{"compound": "Si", "system": "point defect Pd_Si, charge +1, spin 1/2, about C3v symmetry, nucleus: Si with 3 Si at 2.34 Å and 1 Pd at 2.40 Å, with the most spin", "method": "HSE06", "net spin on the atom (in its Voronoi cell) [electrons]": 0.292, "net s spin on the atom (in its PAW sphere) [electrons]": 0.013, "net p spin on the atom (in its PAW sphere) [electrons]": 0.115}